Computed values

| Compound | Method | Remark | Result |
|---|---|---|---|
| gas-phase reaction Cr(CO)5(PF3) → Cr(CO)5 + PF3 | CCSD(T)//PBE0-D3(BJ) | - | bond dissociation enthalpy at 298 K 178.3 kJ/mol |
| gas-phase reaction CH3F → CH3 + F | CCSD(T)//PBE0-D3(BJ) | - | bond dissociation enthalpy at 298 K 455.2 kJ/mol |
| gas-phase reaction Hf(NMe2)3(OtBu) → Hf(NMe2)3 + OtBu | ωB97M-V//PBE0-D3(BJ) | not checked against measurements | bond dissociation enthalpy at 298 K 519.6 kJ/mol; Gibbs energy of reaction at 298 K and 1 bar 468 kJ/mol; Gibbs energy of reaction at 500 K and 1 bar 430 kJ/mol; Gibbs energy of reaction at 700 K and 1 bar 392 kJ/mol |
| gas-phase reaction InMe2(NHEt) → InMe2 + NHEt | ωB97M(2)//PBE0-D3(BJ) | not checked against measurements | bond dissociation enthalpy at 298 K 297.6 kJ/mol |
| the gas-phase reaction SiCl3I → SiCl2I + Cl | r2SCAN-D4//PBE0-D3(BJ) | - | bond dissociation enthalpy at 298 K 427.6 kJ/mol |
| gas-phase reaction Si(NMe2)2 → Si(NMe2) + NMe2 | CCSD(T)//PBE0-D3(BJ) | not checked against measurements | bond dissociation enthalpy at 298 K 348.5 kJ/mol |
| gas-phase reaction GeF3Cl → GeF2Cl + F | CCSD(T)//PBE0-D3(BJ) | - | bond dissociation enthalpy at 298 K 520.4 kJ/mol |
| gas-phase reaction AlBr3(NMe3) → AlBr3 + NMe3 | ωB97M(2)//PBE0-D3(BJ) | this method missed its lab check | bond dissociation enthalpy at 298 K 180.5 kJ/mol |